Computed values

According to RPBE, the (11-20) surface of Mg2AsCl [R3m] (10.9 Å film) has an ionization energy of 4.46 eV. According to DFT-PBEsol, the (100) orthorhombic RuB2 surface (8.6 Å film) has a vacuum work function of 5.11 eV.